Computed values

compound	symmetry	case	functional	result
SrRh2Zn	R-3m	(10-10) surface, 7.6 Å film	GAM	computed band gap 0.00 eV
SnInPd$_{2}$Sr(100) surface	P4/nmm	slab thickness = 9.3 Å	PBEsol	density of states within about 0.2 eV of the Fermi level 0.586 states/eV per atom
TaPtAl	F-43m	(110) surface, 19.1 Å film	PBEsol	work function 4.41 eV
Al$_{3}$AgTi	P3m1	-	EAM (force field)	volume 19.9 Å³ per atom